First-principles data

Calculations on Tl3PbU3Se8 [R-3m] with HSE06 yield a calculated smallest direct gap of 0.89 eV. With HSE06, we obtain for CsRb(O2)Cl [Cm] a calculated smallest direct gap of 2.76 eV. Experimentally, CoAsS (Pca21) has a band gap of 0.6 eV (cobaltite, 298 K). With HSE06, we obtain for cobalt arsenide sulfide (CoAsS) [Pca2₁] a calculated smallest direct gap of 2.12 eV and a calculated band gap with SOC of 1.76 eV. Calculations on BaTm₂CuO₅ [Pnma] with HSE06 (remark: 4f levels left out) yield a calculated smallest direct gap of 3.76 eV.